We ran DFT-PBEsol on Mg₂ScTiIr₂Zn₂ (#115) and found that its C33 is 153.8 GPa, its C44 is 79.53 GPa, its ν (Hill average) is 0.334, its longitudinal wave velocity of the polycrystalline aggregate is 4.676 km s⁻¹, its transverse elastic wave velocity in the polycrystal is 2.336 km s⁻¹ and its Debye temperature from elastic wave velocities is 312.5 K. When SrMg2As2O8 (P-3) is calculated with DFT-PBEsol, the C33 is 102.6 GPa, the C44 is 18.75 GPa, the ν (Hill average) is 0.360, the longitudinal wave velocity of the polycrystalline aggregate is 5.565 km s⁻¹, the transverse elastic wave velocity in the polycrystal is 2.603 km s⁻¹ and the Debye temperature from elastic wave velocities is 348.3 K. We ran DFT-r2SCAN on intermetallic MgPd₅Zn₂ (#139) and found that its C33 is 170.9 GPa, its C44 is 87.07 GPa, its ν (Hill average) is 0.340, its longitudinal wave velocity of the polycrystalline aggregate is 4.743 km s⁻¹, its transverse elastic wave velocity in the polycrystal is 2.335 km s⁻¹ and its Debye temperature from elastic wave velocities is 319.5 K. When MgCdRh₈Zn₄Sn₂ (#139) (with the lattice vectors of MgCdRh₈Zn₄Ge₂) is calculated with DFT-PBEsol, the C33 is 300.5 GPa, the C44 is 125.4 GPa, the ν (Hill average) is 0.325, the longitudinal wave velocity of the polycrystalline aggregate is 5.698 km s⁻¹, the transverse elastic wave velocity in the polycrystal is 2.904 km s⁻¹ and the Debye temperature from elastic wave velocities is 404.9 K. We ran DFT-r2SCAN on intermetallic Ti₃Co₄Ag (#166) (with the lattice vectors of Ti₃Co₄Cu) and found that its C33 is 358.3 GPa, its C44 is 54.42 GPa, its ν (Hill average) is 0.382, its longitudinal wave velocity of the polycrystalline aggregate is 6.255 km s⁻¹, its transverse elastic wave velocity in the polycrystal is 2.736 km s⁻¹ and its Debye temperature from elastic wave velocities is 400.0 K. When intermetallic Pd₄Ag₂AlZn (#123) is calculated with DFT-r2SCAN, the C33 is 177.4 GPa, the C44 is 75.14 GPa, the ν (Hill average) is 0.338, the longitudinal wave velocity of the polycrystalline aggregate is 4.625 km s⁻¹, the transverse elastic wave velocity in the polycrystal is 2.288 km s⁻¹ and the Debye temperature from elastic wave velocities is 310.0 K. We ran DFT-r2SCAN on intermetallic Y₄Hf₃ (#139) and found that its C33 is 70.77 GPa, its C44 is 31.59 GPa, its ν (Hill average) is 0.305, its longitudinal wave velocity of the polycrystalline aggregate is 3.390 km s⁻¹, its transverse elastic wave velocity in the polycrystal is 1.795 km s⁻¹ and its Debye temperature from elastic wave velocities is 197.1 K. We ran rVV10 on HfPt₂Se₃Te₃ (#156) and found that its C33 is 41.46 GPa, its C44 is 20.30 GPa and its ν (Hill average) is 0.256.